compound  system  functional  remark  result
amorphous mixed oxide of indium, gallium and zinc in the atomic proportions 3:1:1  O atom (bonded to 3 In and 1 Ga; 3.61 Å from the defect) at an O vacancy holding one H (charge -1; as H on metal; the missing O was bonded to 3 In; nearest metals In at 1.8 Å, In at 1.9 Å, In at 2.1 Å, Ga at 3.5 Å and In at 3.7 Å)  LAK on r2SCAN geometries  such values missed their lab check; a learned potential made the glass; it may ionize in a larger cell; metals trap two of the electrons, and in HSE06 such forms are almost never as stable as charge +1  quadrupole coupling C_Q of ¹⁷O 1.87 MHz
amorphous SiO2 with 4.1 OH per nm², carrying the product of O-H* + RuCpEt(CO)2 → O-Ru(C5H5)(CO)2* + C2H6  reaction Ru(C5H5)(CO)2* + H2 → RuH(CO)2* + CpH, 1.45 nm² supercell  HSE06-D3(BJ)//r2SCAN+rVV10  not checked against measurements; one patch of a glass that a learned potential made; other bonds change too; the precursor's own reaction is doubtful; the slab has a lower form  reaction energy (from the separated reactants to the adsorbed products) 0.99 eV; desorption energy of the gaseous product 0.28 eV